First-principles data

Task: estimate the DD-PBE0 on HSE06 geometries result for the Al_Hf-Al_Hf complex in HfZrO4 [Pc] (polar orthorhombic phase, Hf and Zr in alternate (001) planes, charge -1, spin 1/2, about C1 symmetry, nucleus: Zr with 7 O at 2.03 to 2.33 Å, 2.22 Å from the atom with the most spin) (remark: this charge is never the stable one).
Answer: ⁹¹Zr quadrupole coupling constant C_Q -34.5 MHz and Voronoi spin population of the atom -0.007 electrons

Q: What does HSE06 give for Ga_Zr in monoclinic ZrO2 (charge 0, spin 1/2, about C1 symmetry, nucleus: Zr with 7 O at 2.03 to 2.28 Å, 2.28 Å from the atom with the most spin) (remark: a lower, rearranged state exists; the sign means little, as η is near 1)?
A: The ⁹¹Zr quadrupole coupling constant C_Q is -27.6 MHz and the asymmetry parameter of the electric-field-gradient (EFG) tensor is 0.92.